tetragonal Sb2 Th1 in P4/nmm by r2SCAN+rVV10 => α_sol (flat surface) 48 %, −ε′/ε″ (1064 nm) 0.26, reflectance at 1064 nm 59 %, daylight transmittance at a film thickness of 10 nm 28 %, 1064 nm reflectivity contrast between light polarizations 25 points